Formula; Symmetry; System; expt.; Functional; Result
MgFeNi2B2; C222; -; -; DFT (PBE); maximum spin magnetic moment on a single atom 1.420 μ_B
VTaO4; P-4m2; -; -; optB86b-vdW+U; maximum spin magnetic moment on a single atom 1.903 μ_B
Al2Ga2Ce; I4/mmm, #139; -; ordered moment = 1.18 μB (ThCr2Si2 type, for Ce, neutron diffraction); PW91; maximum spin magnetic moment on a single atom 0.622 μ_B
NiCdCl4; C2/m, #12; -; -; LDA (VWN)+U; maximum spin magnetic moment on a single atom 1.717 μ_B
perovskite RbMnF3; Pm-3m; +2.4% biaxial strain in the (001) plane, other dimensions held; -; DFT (PBE); "maximum spin magnetic moment on a single atom 4.423 μ_B; average in-plane stress (σxx + σyy)/2 (tensile > 0) 2.977 GPa"
MnTi4As; P4/mcc, #124; -; -; DFT (PBE); maximum spin magnetic moment on a single atom 0.000 μ_B
ordered MnS0.5Se0.5; R-3m, #166; -; -; BLYP; maximum spin magnetic moment on a single atom 3.928 μ_B
KTiOS; Pmm2; -; -; LAK; maximum spin magnetic moment on a single atom 0.854 μ_B
Ca2VSi2O8; P4bm; -; -; PBE+U; maximum spin magnetic moment on a single atom 1.040 μ_B
CuCs3F5; P4/mbm, #127; +3% uniaxial strain along [110]; -; DFT (PBE); "maximum spin magnetic moment on a single atom 0.665 μ_B; strain energy 1.231 meV/atom; tension-positive uniaxial stress 0.692 GPa"
WMoZn12; R-3m; -1.5% biaxial strain in the (0001) plane; -; PW91; "maximum spin magnetic moment on a single atom 0.182 μ_B; strain energy 6.598 meV/atom; average in-plane stress (σxx + σyy)/2 (tensile > 0) -3.889 GPa"
CoCaF4; C2/c, #15; -; -; r2SCAN meta-GGA; maximum spin magnetic moment on a single atom 2.770 μ_B